DFT results

Calculations on zincblende AlN with 25% Yb cation substitution (fully relaxed, single Al36Yb12N48 SQS) with HSE06 on r2SCAN+rVV10 geometries (remark: not checked against measurements) yield a relative energy with respect to the wurtzite phase of 116.2 meV per formula unit. With r²SCAN, we obtain for zincblende Zn0.67Mg0.33O with 8.33% Be cation substitution (fully relaxed, single Zn28Mg16Be4O48 SQS) (remark: not checked against measurements) a relative energy with respect to the wurtzite phase of 22.3 meV per formula unit. With GGA-PBEsol, we obtain for Ca+Ta co-substituted rocksalt GaN (cation-site fractions: 4.17% Ca, 2.08% Ta) (fully relaxed, single Ga45Ca2TaN48 SQS) (remark: the same calculation in r2SCAN+rVV10 missed its lab check) a relative energy with respect to the wurtzite phase of 733.1 meV per formula unit. With r2SCAN+rVV10, we obtain for layered hexagonal (held flat) AlN with Sc on 4.17% of the cation sites (stress-free, one quasi-random Al46Sc2N48 cell) (remark: not checked against measurements) a relative energy with respect to the wurtzite phase of 196.0 meV per formula unit. Calculations on layered hexagonal (held flat) Al0.75Sc0.25N with Ti on 12.5% of the cation sites and compensating vacancies on 4.17% of the cation sites (stress-free, one quasi-random Al28Sc12Ti6N48 cell) with HSE06 on r2SCAN+rVV10 geometries (remark: not checked against measurements) yield a relative energy with respect to the wurtzite phase of 27.6 meV per formula unit. With LDA, we obtain for rock-salt AlN doped with 16.7 at.% Yb (cation basis) (fully relaxed, single Al40Yb8N48 SQS) (remark: the same calculation in r2SCAN+rVV10 missed its lab check) a relative energy with respect to the wurtzite phase of 224.5 meV per formula unit. Calculations on AlN with 33.3% cation-site Lu doping in the layered-hexagonal (h-BN-type) phase, layers held planar (fully relaxed, single Al32Lu16N48 SQS) with r²SCAN (remark: not checked against measurements) yield a relative energy with respect to the wurtzite phase of 177.6 meV per formula unit. Calculations on rock-salt GaN doped with 16.7 at.% Sc (cation basis) (fully relaxed, single Ga40Sc8N48 SQS) with HSE06 on r2SCAN+rVV10 geometries (remark: the same calculation in r2SCAN+rVV10 missed its lab check) yield a relative energy with respect to the wurtzite phase of 665.1 meV per formula unit. With GGA-PBEsol, we obtain for cubic rocksalt (B1) Al0.75Sc0.25N doped with hafnium on 6.25% of the cation sites, charge-balanced by vacancies on 2.08% of the cation sites (fully relaxed, single Al32Sc12Hf3N48 SQS) (remark: the same calculation in r2SCAN+rVV10 missed its lab check) a relative energy with respect to the wurtzite phase of 34.8 meV per formula unit. Calculations on AlN with 4.17% cation-site Y doping in the layered-hexagonal (h-BN-type) phase, layers held planar (fully relaxed, single Al46Y2N48 SQS) with r²SCAN (remark: not checked against measurements) yield a relative energy with respect to the wurtzite phase of 231.5 meV per formula unit. With LDA, we obtain for cubic rocksalt (B1) Al0.75Sc0.25N doped with silicon on 12.5% of the cation sites, charge-balanced by vacancies on 4.17% of the cation sites (fully relaxed, single Al28Sc12Si6N48 SQS) (remark: the same calculation in r2SCAN+rVV10 missed its lab check) a relative energy with respect to the wurtzite phase of 92.7 meV per formula unit. With HSE06 on r2SCAN+rVV10 geometries, we obtain for Mg-Hf co-doped h-BN-like GaN (12.5% Mg, 12.5% Hf of cation sites), constrained to be planar (fully relaxed, single Ga36Mg6Hf6N48 SQS) (remark: not checked against measurements) a relative energy with respect to the wurtzite phase of 280.5 meV per formula unit. Calculations on zinc blende GaN with Sc on 50% of the cation sites (stress-free, one quasi-random Ga24Sc24N48 cell) with HSE06 on r2SCAN+rVV10 geometries (remark: not checked against measurements) yield a relative energy with respect to the wurtzite phase of 100.0 meV per formula unit. Calculations on cubic rocksalt (B1) Zn0.67Mg0.33O doped with tin on 2.08% of the cation sites, charge-balanced by vacancies on 2.08% of the cation sites (fully relaxed, single Zn30Mg16SnO48 SQS) with HSE06 on r2SCAN+rVV10 geometries (remark: the same calculation in r2SCAN+rVV10 missed its lab check) yield a relative energy with respect to the wurtzite phase of 73.1 meV per formula unit. With HSE06 on r2SCAN+rVV10 geometries, we obtain for rock-salt AlN doped with 33.3 at.% Er (cation basis) (fully relaxed, single Al32Er16N48 SQS) (remark: the same calculation in r2SCAN+rVV10 missed its lab check) a relative energy with respect to the wurtzite phase of 303.3 meV per formula unit. With r²SCAN, we obtain for rock salt Al0.67Sc0.33N with La on 4.17% of the cation sites (stress-free, one quasi-random Al30Sc16La2N48 cell) (remark: the same calculation in r2SCAN+rVV10 missed its lab check) a relative energy with respect to the wurtzite phase of 262.0 meV per formula unit.